Computed values

## F-atom loss on electron ionization of gaseous SnF4(AsH3) (products: SnF3(AsH3)⁺ + F + 2 e⁻)
r2SCAN-D4//ωB97X-D3(BJ) results
remark: not checked against measurements
thermochemical threshold at 0 K: 12.41 eV

## IGZO [#10], Al–vacancy defect pair (Al_{Ga}–V_{O}), ordered cation arrangement, at the O site with 2 Ga and 2 Zn nearest neighbours, mean distance 1.99 Å, net magnetization 1 μB in charge state +1 and 0 μB in charge state 0, metastable structure in charge state +1
r2SCAN results
remark: one charge is never the lowest (negative U); the pair isn't bound at some charges; from an extrapolated curve; such barriers missed their lab check, and real ones can be far lower
hole capture barrier E_b (classical, CCD, initial charge state q = 0): 0.00 eV